Task: estimate the DFT (PBEsol) result for a (110) slab of niobium monocarbide [F-43m] (8.5-Å-thick slab).
Answer: surface energy γ 2.19 J/m^2
Experiment gives NbC (Fm-3m) a mean surface energy of 2.35 J/m².

Task: estimate the PBE+D3 result for a (001) slab of scheelite-type bismuth(III) arsenate (5.8-Å-thick slab) (remark: doubtful: it includes the strain energy of another functional's geometry).
Answer: surface energy γ 0.80 J/m^2